Crystal; Symmetry; System; Theory; Result
MgNbVO6; Cm; -; r²SCAN; theoretical direct band gap 2.827 eV
TaAs2; C2/m; +1.5% [010] uniaxial strain; mBJ; theoretical electronic band gap 0.00 eV